DFT results

Sm2InGe2 in P4/mbm by r2SCAN meta-GGA → optical dielectric constant (real part, 633 nm) 3.5, absorptive part ε_2 of the complex permittivity for 633 nm light 26
Ba2FeF6 in Cmce, no. 64 by r2SCAN+U → E_f -3.60 eV/atom